We ran vdW-DF3-opt1 on Sc2RuNi (space group Fm-3m) and found that its density of states within about 0.2 eV of the Fermi energy is 0.437 states/eV per atom and its Fermi velocity averaged over the Fermi surface is 4.343 10⁵ m/s.
We ran HSE on TaTlK2Se4 (space group I-42m) (under biaxial strain of -2.4% in the (001) plane) and found that its computed Eg (direct) is 2.878 eV.